Calculated properties

We ran DFT (PBE) on CdZnMg<sub>10</sub>O<sub>12</sub> [No. 2] (remark: doubtful) and found that its hole conductivity effective mass (directional harmonic mean) is 2.445 mₑ.

When ZrSiC<sub>2</sub> [No. 186] is calculated with DFT (PBE), the hole conductivity effective mass (directional harmonic mean) is 0.755 mₑ.